Simulation summary

WRh₃ [P6₃/mmc, #194], elements: metals; r2SCAN; minimum site-exchange energy of two unlike atoms 1.32 eV
Mg4Te3Se [Pmm2]; the study of doping limits (r2SCAN+rVV10, against HSE06's band edges); n-type dopability limit below the conduction-band minimum (CBM) -0.40 eV; p-type pinning level E_pin − E_VBM 0.24 eV; lower of the two doping limits, each measured into the gap from its band edge -0.40 eV